Computed values

compound, symmetry, system, theory, remark, result
Mg₃CdTe₄, No. 215, "tantalum substitutional on magnesium (TaMg), alloy with ordered site occupancies", DD-RSH-CAM, -, "E_ZPL (hole capture, initial charge 0) 2.44 eV; lattice relaxation energy for hole capture by the 0 charge state 0.25 eV; mean phonon energy of the q → q + 1 hole-capture transition with q = 0 23 meV; S (Huang–Rhys, lower bound) for h⁺ capture at q = 0 10.8; classical hole capture barrier (q = 0) 4.82 eV; peak emission energy Eem for hole capture at charge 0 (if radiative) 2.19 eV"
InAl₃P₄, No. 215, "rhenium substitutional on indium (ReIn), alloy with ordered site occupancies", HSE06, -, "zero-phonon line for electron capture in charge state +1 1.53 eV; structural relaxation energy after a defect of charge +1 captures an electron 0.12 eV; free-to-bound emission peak (radiative electron capture, initial q = +1) 1.42 eV; 300 K emission peak width (FWHM) for capture of a CBM electron by the +1 charge state 0.18 eV"
sellaite (MgF₂), -, ruthenium at an interstitial site (Ruᵢ), DD-RSH-CAM, a lower state may be missing; this method missed its lab check on levels, "zero-phonon line for electron capture in charge state +3 7.81 eV; structural relaxation energy after a defect of charge +3 captures an electron 1.87 eV; free-to-bound emission peak (radiative electron capture, initial q = +3) 5.94 eV; 300 K emission peak width (FWHM) for capture of a CBM electron by the +3 charge state 0.86 eV"
InAlP2, P-4m2, Pb on In's site, HSE06, this method missed its lab check on levels, "E_ZPL (hole capture, initial charge 0) 1.51 eV; lattice relaxation energy for hole capture by the 0 charge state 0.28 eV; mean phonon energy of the q → q + 1 hole-capture transition with q = 0 37 meV; S (Huang–Rhys, lower bound) for h⁺ capture at q = 0 7.6; classical hole capture barrier (q = 0) 1.33 eV; peak emission energy Eem for hole capture at charge 0 (if radiative) 1.22 eV"
zincblende BN, -, platinum substitutional on boron (PtB), DD-RSH-CAM, -, "E_ZPL (hole capture, initial charge -1) 4.05 eV; lattice relaxation energy for hole capture by the -1 charge state 0.53 eV; mean phonon energy of the q → q + 1 hole-capture transition with q = -1 119 meV; S (Huang–Rhys, lower bound) for h⁺ capture at q = -1 4.4; classical hole capture barrier (q = -1) 5.84 eV; peak emission energy Eem for hole capture at charge -1 (if radiative) 3.52 eV"
MgZnO2, Pmc21, "K on Zn's site, an ordered alloy", r²SCAN with HSE06 band edges + a polaron self-interaction correction, this method missed its lab check on levels, "zero-phonon line for electron capture in charge state 0 2.40 eV; structural relaxation energy after a defect of charge 0 captures an electron 0.88 eV; mean phonon energy ħω for electron capture at q = 0 54 meV; lower-bound Huang-Rhys factor for capture of an electron by the defect with charge 0 16.4; classical NMP barrier (e⁻ capture, initial charge state 0) 0.65 eV; 300 K emission peak width (FWHM) for capture of a CBM electron by the 0 charge state 0.58 eV"
YAG (Y3Al5O12), Ia-3d, "Fe on Al's site, on the 24d site with 4 O neighbours at a mean 1.77 Å", r²SCAN with HSE06 band edges, this method missed its lab check on levels, "E_ZPL (hole capture, initial charge -1) 4.46 eV; lattice relaxation energy for hole capture by the -1 charge state 1.06 eV; mean phonon energy of the q → q + 1 hole-capture transition with q = -1 75 meV; S (Huang–Rhys, lower bound) for h⁺ capture at q = -1 14.0; classical hole capture barrier (q = -1) 2.74 eV; 300 K emission peak width (FWHM) for capture of a VBM hole by the -1 charge state 0.70 eV"
zinc-blende GeSi, F-43m, Rh on Ge's site, r²SCAN with HSE06 band edges, -, zero-phonon line for electron capture in charge state +1 0.73 eV
wurtzite BeO, -, potassium substitutional on beryllium (KBe), r²SCAN with HSE06 band edges + a polaron self-interaction correction, this method missed its lab check on levels, "zero-phonon line for electron capture in charge state 0 6.90 eV; structural relaxation energy after a defect of charge 0 captures an electron 1.43 eV; mean phonon energy ħω for electron capture at q = 0 101 meV; lower-bound Huang-Rhys factor for capture of an electron by the defect with charge 0 14.1; classical NMP barrier (e⁻ capture, initial charge state 0) 5.26 eV; 300 K emission peak width (FWHM) for capture of a CBM electron by the 0 charge state 0.91 eV"
AlSb, -, platinum substitutional on aluminum (PtAl), HSE06, -, "zero-phonon line for electron capture in charge state 0 1.09 eV; structural relaxation energy after a defect of charge 0 captures an electron 0.19 eV; mean phonon energy ħω for electron capture at q = 0 25 meV; lower-bound Huang-Rhys factor for capture of an electron by the defect with charge 0 7.9; classical NMP barrier (e⁻ capture, initial charge state 0) 1.04 eV; free-to-bound emission peak (radiative electron capture, initial q = 0) 0.90 eV"
Ga₇AlAs₈, No. 216, "iridium substitutional on gallium (IrGa), chemically ordered alloy, 4a site, 4 As neighbors, mean bond length 2.46 Å", r²SCAN with HSE06 band edges, -, zero-phonon line for electron capture in charge state +1 0.78 eV
ferroelectric SrBi₂Ta₂O₉, -, chromium substitutional on tantalum (CrTa), r²SCAN with HSE06 band edges, a charge may not be stable; this method missed its lab check on levels, "zero-phonon line for electron capture in charge state 0 1.98 eV; structural relaxation energy after a defect of charge 0 captures an electron 0.94 eV; mean phonon energy ħω for electron capture at q = 0 74 meV; classical NMP barrier (e⁻ capture, initial charge state 0) 0.28 eV; 300 K emission peak width (FWHM) for capture of a CBM electron by the 0 charge state 0.66 eV"
GaAl₃P₄, No. 215, "calcium substitutional on aluminum (CaAl), alloy with ordered site occupancies", HSE06, not converged with the cell's size; not checked against measurements, "zero-phonon line for electron capture in charge state 0 1.88 eV; structural relaxation energy after a defect of charge 0 captures an electron 0.29 eV; mean phonon energy ħω for electron capture at q = 0 34 meV; lower-bound Huang-Rhys factor for capture of an electron by the defect with charge 0 8.5; classical NMP barrier (e⁻ capture, initial charge state 0) 2.18 eV; free-to-bound emission peak (radiative electron capture, initial q = 0) 1.59 eV"
Ge₄Se₃S, No. 2, "ruthenium at an interstitial site (Ruᵢ), alloy with ordered site occupancies", DD-RSH-CAM, a lower state may be missing; a charge may not be stable; this method missed its lab check on levels, "zero-phonon line for electron capture in charge state +1 0.75 eV; structural relaxation energy after a defect of charge +1 captures an electron 0.25 eV; mean phonon energy ħω for electron capture at q = +1 21 meV; lower-bound Huang-Rhys factor for capture of an electron by the defect with charge +1 12.0; classical NMP barrier (e⁻ capture, initial charge state +1) 0.24 eV; free-to-bound emission peak (radiative electron capture, initial q = +1) 0.49 eV"
CuAu-I GaAlAs₂, -, "nickel substitutional on aluminum (NiAl), alloy with ordered site occupancies", r²SCAN with HSE06 band edges, this method missed its lab check on levels, zero-phonon line for electron capture in charge state 0 1.16 eV
luzonite Ga₃AlAs₄, No. 215, "vanadium substitutional on aluminum, alloy with ordered site occupancies", DD-RSH-CAM, this method missed its lab check on levels, "E_ZPL (hole capture, initial charge -1) 1.25 eV; lattice relaxation energy for hole capture by the -1 charge state 0.21 eV; mean phonon energy of the q → q + 1 hole-capture transition with q = -1 23 meV; S (Huang–Rhys, lower bound) for h⁺ capture at q = -1 9.2; classical hole capture barrier (q = -1) 1.29 eV; peak emission energy Eem for hole capture at charge -1 (if radiative) 1.04 eV"